Σ11 (113)[1-10] symmetric tilt grain boundary in CsCl-type RuAl by r2SCAN -> d_min(Al-Al) 2.78 angstrom, minimum Al-Ru distance 2.41 angstrom, d_min(Ru-Ru) 2.49 angstrom
trisilylamine adsorbed on dried amorphous SiO2, with strained, exposed Si and 1.4 free OH per nm², coverage 0.69 per nm², reacted: split into Si2NH6 (on Si) and SiH3 (on O), 1 Si-N bond opened by rev-vdW-DF2//r²SCAN+rVV10 (remark: the same calculation in r2SCAN+rVV10 missed its lab check; one small patch, and a learned potential made the glass; the surface is metastable, as it has a lower form; other products may be lower) -> adsorption energy with surface reaction, referenced to the gas-phase molecule (exothermic negative) -2.23 eV
one Cu adatom on 0.25 ML S/Rh(111) by r²SCAN+rVV10 (remark: not checked against measurements; the program warned about an electronic state; the slab's magnetism may be an artefact; the added element's arrangement is assumed) -> minimum activation energy for surface diffusion by hopping 0.280 eV
bixbyite Dy2O3, Y dopant on a Dy site (YDy), site 8a, first coordination shell 6 × O, average site–O distance 2.28 Å by r²SCAN with HSE06 band edges -> only stable charge state 0.00 e
diamond (C), Hg at a substitutional site (HgC), total magnetic moment 3 μB for q = +1 and 2 μB for q = 0 by HISS (remark: the spin is unsure; this method missed its lab check) -> (+/0) level relative to the valence band maximum 2.04 eV, (+/0) level's depth below the conduction band minimum 3.98 eV
Sr3Al2Si2 (Immm), r2SCAN structure, axes a < b < c by LAK + Boltzmann transport with a constant mean free path (remark: the same calculation in r2SCAN missed its lab check; a component's sign depends on the scattering that is assumed; so anisotropic that a polycrystal's value can lie far from the mean; numerically unsure, as it hardly conducts in one direction) -> weak-field ordinary Hall coefficient at 295 K with the magnetic field along the a axis -0.842 ×10⁻¹⁰ m³/C, ordinary Hall coefficient for B ∥ b and ωcτ ≪ 1 at 295 K (RH < 0 for electrons) 0.795 ×10⁻¹⁰ m³/C, normal Hall coefficient at 295 K in a weak magnetic field parallel to c (negative for n-type conduction) 3.14 ×10⁻¹⁰ m³/C, direction-averaged ordinary low-field Hall coefficient RH at 295 K (negative for electrons) 1.03 ×10⁻¹⁰ m³/C
a-InGaZnO4 (cooling rate 3 K/ps), O atom (bonded to 1 Ga and 3 Zn; 3.21 Å from the defect) at an O vacancy holding two H (charge 0; as two H on metals; the missing O was bonded to 3 In and 1 Zn; nearest metals Zn at 1.9 Å, In at 2.2 Å, In at 2.2 Å, In at 2.3 Å and Ga at 3.1 Å) by LAK on r²SCAN geometries (remark: such values missed their lab check; a learned potential made the glass; the sign means little, as η is near 1) -> ¹⁷O QCC (C_Q) 1.83 MHz
(111)-oriented germanium in which every top surface atom carries one H atom, etch step (*Ge)2GeF2 + HF(g) + NH3(g) → (*Ge)GeF3 + *GeH + NH3(g) (HF breaking the Ge-Ge back bond, with NH3 as the proton's relay; once the site has reacted with 1 HF), 1.25 nm² supercell by HSE06-D3(BJ)//r²SCAN+rVV10 (remark: r2SCAN+rVV10 missed its lab check on barriers) -> intrinsic activation barrier (referenced to the adsorbed reactants) 1.65 eV, transition-state energy minus the sum of the isolated reactant energies 0.61 eV, reverse barrier height measured from the adsorbed product state 0.83 eV
clean C54-TiSi2(001), Si atom (in SiH2; bonded to 2 H, and to 2 Si and Ti of the surface) of reacted SiH2I2 (split into SiH2 (on Si and Ti) and 2 × I (on Ti)), at a coverage of 0.64/nm² by r²SCAN on r²SCAN+rVV10 geometries (remark: the thin slab distorts; the surface is metastable, as it has a lower form; other products may be lower) -> atoms-in-molecules (AIM) charge on Si in the ground state 0.80 e, q_Bader(Si) with the core hole (hole charge included) -0.36 e, change in adsorbate Bader electron population from the ground state to the core-hole state (overestimates electron transfer) 1.56
Si, defect pair of O at an interstitial site and N at a substitutional site (O_i–N_Si), charge +1, Cs symmetry, local vibrational mode: the highest of 3, an asymmetric Si-O-Si stretch by PBEsol at r²SCAN's lattice -> harmonic frequency calculated in the 64-atom host supercell with one k-point 1057 cm⁻¹
Ca and Zr co-doped wurtzite GaN (16.7% and 16.7% of cation sites, respectively), cell and ions relaxed to zero stress, single Ga32Ca8Zr8N48 SQS cell by LDA (remark: not checked against measurements) -> square of the thickness-mode electromechanical coupling factor kt 8.6 %
clean W(110) surface, reaction Mo(PhEt)2 → C16H19Mo* + H* (by C-H scission; Mo(PhEt)2 = bis(ethylbenzene)molybdenum), A = 1.13 nm², P = 10 Pa by transition-state theory on optB88-vdW//r²SCAN+rVV10 (remark: r2SCAN+rVV10 missed its lab check on sticking probabilities; a lower, reacted state exists; crowded by its periodic images; the adsorbed molecule has a nearly broken bond) -> kB T² d ln k/dT for the reaction from the adsorbed state at 250 °C 0.74 eV, log10(k/s⁻¹) from the adsorbed state at 250 °C 4.0